DFT results

Crystal	Functional	Remark	Result
Au(110)/monolayer WSi₂N₄ contact	r2SCAN+rVV10	-	unrelaxed work of separation 0.473 J/m²; spacing 2.92 Å; work function of the contact 5.03 eV; change of vacuum level on adding the sheet -0.866 eV
GdTaO₄(11-1)/SrS₂(100)	r2SCAN+rVV10 with HSE06 band edges	4f levels left out	valence offset (film less substrate) -3.37 eV; conduction offset (film less substrate) -0.142 eV
Pnma YScO3(100) on I-42d CuGaS2(110)	r2SCAN+rVV10 with HSE06 band edges	-	valence offset (film less substrate) -2.45 eV; conduction offset (film less substrate) 1.67 eV
cubic PbTiO₃(100) covered by YAg(100)	r2SCAN+rVV10	this method failed a lab check: work of separation	work of separation 3.47 J/m²
C2/c Ta2O5(111) on C2/c SrGeO3(10-1)	r2SCAN+rVV10 with HSE06 band edges	-	valence offset (film less substrate) 0.639 eV; conduction offset (film less substrate) 0.0564 eV
P-4m2 CdZnTe2(100) [zincblende (110)] on F-43m CdTe(100), fit 2	r2SCAN+rVV10	-	work of separation 0.314 J/m²; shortest distance across 2.78 Å; interface dipole 0.192 eV
CaH₂(100) covered by Ni(100)	r2SCAN+rVV10	-	shortest distance across 1.63 Å; interface dipole 2.19 eV
HfSiS(001)/Si(100)	r2SCAN+rVV10 with HSE06 band edges	this method failed a lab check: a barrier's change between two metals on one substrate	electron barrier 0.599 eV; hole barrier 0.517 eV
CaO(100)/YOF(0001)	r2SCAN+rVV10 with HSE06 band edges	-	valence offset (film less substrate) 1.77 eV; conduction offset (film less substrate) 0.421 eV
BaF₂(111) covered by SrGeTeO₆(11-22)	r2SCAN+rVV10	-	work of separation 0.927 J/m²; shortest distance across 2.06 Å; interface dipole 1.42 eV
Pnnm FeP2(010) on R-3m CdCN2(01-12)	r2SCAN+rVV10 with HSE06 band edges	-	valence offset (film less substrate) 0.395 eV; conduction offset (film less substrate) -1.59 eV
interface of β-Al₀.₂₅In₀.₂₅Ga₁.₅O₃ with β-Al₀.₇₅In₀.₅Ga₀.₇₅O₃ (substrate: β-Al₀.₇₅In₀.₅Ga₀.₇₅O₃(−201))	a dielectric-dependent hybrid with spin–orbit coupling	this method failed a lab check: barrier for holes	hole barrier from the first layer into the second -0.104 eV
P42/nmc ZrO2(101) on P-3m1 SrZn2P2(0001)	r2SCAN+rVV10 with HSE06 band edges	-	valence offset (film less substrate) -3.91 eV; conduction offset (film less substrate) 0.340 eV
Tl₂O(0001)/Ge(111)	r2SCAN+rVV10 with HSE06 band edges	-	valence offset (film less substrate) -0.881 eV; conduction offset (film less substrate) -0.589 eV
Pm-3m FeNi3(100) on Fm-3m ZrN(100)	r2SCAN+rVV10	-	work of separation 2.99 J/m²; shortest distance across 2.10 Å; contact potential 2.58 eV
interface of Si₁₋ₓSnₓ (x = 0.03125) with Si₁₋ₓGeₓ (x = 0.375) (substrate: Si(001))	HSE06 with spin–orbit coupling	-	electron barrier from the first layer into the second 0.138 eV; hole barrier from the first layer into the second -0.252 eV; theoretical first layer's gap 0.971 eV; theoretical second layer's gap 0.856 eV